Computed values

* tetragonal ordered Sn0.0625Ge0.0625Si0.875 (space group P-42m): PBE volume 21.4 Å³ per atom